Q: What does DFT-HSE06 give for Co_Fe in iron nickel boride (Fe2NiB2) (P4/mbm) (1 of 16 replaced)?
A: The average DOS within approximately ±0.4 eV of the Fermi level is 0.238 states/eV per atom, the spin polarization P close to the Fermi level is -26.26 %, the cell spin magnetic moment is 43.58 Bohr magnetons and the maximum site-projected spin moment is 2.731 Bohr magnetons.

Q: What does DFT-HSE06 give for magnesium tantalum manganese nitride (Mg4Ta3MnN8) (R-3m)?
A: The average DOS within approximately ±0.4 eV of the Fermi level is 0.145 states/eV per atom, the spin polarization P close to the Fermi level is -1.80 % and the maximum site-projected spin moment is 4.236 Bohr magnetons.